DFT results

BaBi2Ga2O7 [C2, No. 5] / r2SCAN / vibrational free energy (50 K): 56 meV/atom / vibrational free energy (100 K): 52 meV/atom / vibrational free energy (200 K): 37 meV/atom / vibrational free energy (298 K): 13 meV/atom / vibrational free energy (600 K): -98 meV/atom / vibrational free energy (1000 K): -301 meV/atom